Within EV93, Lu2S2Te (No. 71) is found to have a me* of 0.37 mₑ. Within HSE06 hybrid DFT, CuAuInAlTe4 (No. 82) ((110) plane strained biaxially by +1.6%) is found to have a calculated Eg of 0.65 eV. Within DFT (PBEsol), CsCuGeF6 (No. 149) is found to have a formation enthalpy of -2.26 eV per atom. Within DFT (PBEsol), BaSb3 (No. 14) is found to have a volume per atom of 34.7 Å3/atom.